Computed values

Q: What does r2SCAN give for Hf₆RuSn₂ (P6̄2m)?
A: The E_f is -0.43 eV/atom.